Within DFT-HSE06, VTiCrS$_{4}$ in Cm, #8 is found to have a theoretical E$_{g}$^dir of 1.55 eV.